First-principles data

Formula & Symmetry & System & Theory & Remark & Result \\
\hline
bare CoSi2(111), ending in a Si-Co-Si trilayer & - & N atom (bonded to O and Co, and to Si and Co of the surface) of intact adsorbed Co(CO)3(NO), coverage 0.91 per nm² & r²SCAN on r²SCAN+rVV10 geometries & at best metastable, as a reacted form is lower & initial-state Bader charge of N (no core hole) -0.83 e; atoms-in-molecules (AIM) charge on N with the core vacancy present and its charge counted -0.83 e; Bader electron gain ΔN of the adsorbate in response to core ionization (overestimates the transferred charge) 0.81 \\
β-silicon nitride & P6$_3$/m, no. 176 & C$_\text{Si}$ defect, charge state -2 & r2SCAN & - & mean Bader charge on 3 N atoms at 1.5 Å from the defect centre -1.90 e; Bader charge of one Si atom 1.9 Å from the defect center 3.06 e; Bader charge of one Si atom 2.5 Å from the defect center 3.07 e; Bader charge of one Si atom 2.6 Å from the defect center 3.07 e; mean Bader charge on 2 N atoms at 2.7 Å from the defect centre -2.31 e; Bader charge of one N atom 2.8 Å from the defect center -2.22 e \\
bare TiN(100) surface & - & N atom (in C6H18HfN3; bonded to 2 C and Hf, and to Ti of the surface; one of 2 alike) of the adsorbed product of the step Hf(NMe2)4 → Hf(NMe2)3* + NMe2*, adsorbed at an areal density of 0.86/nm² & r²SCAN on r²SCAN+rVV10 geometries & the program warned about the relaxation's electronic state; the product may have lower forms & initial-state Bader charge of N (no core hole) -1.32 e; spread of the N 1s initial-state shifts across like atoms (highest minus lowest) 0.05 eV \\
bare NiAl(110) surface & - & N atom (bonded to N and O, and to Ni of the surface) of intact adsorbed N2O, adsorbed at an areal density of 1.08/nm² & r²SCAN on r²SCAN+rVV10 geometries & at best metastable, as a reacted form is lower & initial-state Bader charge of N (no core hole) 0.08 e; atoms-in-molecules (AIM) charge on N with the core vacancy present and its charge counted -0.30 e; Bader electron gain ΔN of the adsorbate in response to core ionization (overestimates the transferred charge) 0.94 \\
gaseous (dimethylamino)trimethylsilane (SiMe3(NMe2)) & - & N atom (bonded to 2 C and Si), free gas-phase molecule & r²SCAN on r²SCAN+rVV10 geometries & - & initial-state Bader charge of N (no core hole) -1.53 e; atoms-in-molecules (AIM) charge on N with the core vacancy present and its charge counted -1.32 e \\
Mo(110), with half a layer of O in threefold hollows (2×1) & - & N atom (bonded to 2 H and N, and to Mo of the surface; one of 2 alike) of intact adsorbed N2H4, coverage 0.89 per nm² & r²SCAN on r²SCAN+rVV10 geometries & - & initial-state Bader charge of N (no core hole) -0.86 e; atoms-in-molecules (AIM) charge on N with the core vacancy present and its charge counted -0.99 e; Bader electron gain ΔN of the adsorbate in response to core ionization (overestimates the transferred charge) 0.54; spread of the N 1s initial-state shifts across like atoms (highest minus lowest) 0.22 eV \\
a-Al$_2$O$_3$ (7.2 F/nm²) & - & N atom (bonded to 2 H and C, and to Al of the surface) of intact adsorbed aniline, adsorbed at an areal density of 0.90/nm² & r²SCAN on r²SCAN+rVV10 geometries & one small patch, and a learned potential made the glass; the surface is metastable, as it has a lower form; a bond of the surface opens & initial-state Bader charge of N (no core hole) -1.35 e; atoms-in-molecules (AIM) charge on N with the core vacancy present and its charge counted -1.29 e; Bader electron gain ΔN of the adsorbate in response to core ionization (overestimates the transferred charge) 0.11 \\
amorphous SiO2 between TiN(001) electrodes with 1.7 more O per nm² & - & N atom (bonded to 5 Ti at 2.10 to 2.20 Å; in the electrode's outer plane) in a stack & r2SCAN & one small model of the interface & ground-state atoms-in-molecules (AIM) charge on N -1.73 e \\